DFT results

RPBE//rev-vdW-DF2 run on reaction Mo(Cp)* + O* → Mo(cyclo[CCHCHCHCH])* + OH* on Mo(111) (remark: this method puts whole depositions too far uphill) finished: reaction energy for separately adsorbed reactants and products = 1.07 eV
optB88-vdW//r2SCAN+rVV10 run on clean (0001) surface of ruthenium, reaction Hf(MeCp)2Me(OMe) → Hf(MeCp)2(OMe)* + Me* (Hf(MeCp)2Me(OMe) = methoxo(methyl)bis(methylcyclopentadienyl)hafnium) at a full inhibitor layer of 3-hexyne (bound by hexyne → C6H9* + ½ H2; 3.2 per nm²), 1.57 nm² supercell (remark: not checked against measurements; a product has no bond to the surface, and might desorb) finished: energy of the adsorbed products relative to the separated reactants = 0.30 eV
HSE06-D3(BJ)//r2SCAN+rVV10 run on amorphous SiO2 with 4.1 OH/nm², reaction Ru(tmm)(CO)3 → Ru(tmm)(CO)2* + CO (Ru(tmm)(CO)3 = tricarbonyl(trimethylenemethane)ruthenium) at a full inhibitor layer of benzotriazole (bound by benzotriazole + OH* → C6H4N3* + H2O; 2.1 per nm²), 1.45 nm² supercell (remark: not checked against measurements; one patch of a glass that a learned potential made; the slab has a lower form) finished: energy of the adsorbed products relative to the separated reactants = 0.96 eV, reaction energy from the separated reactants to the separated products = 1.20 eV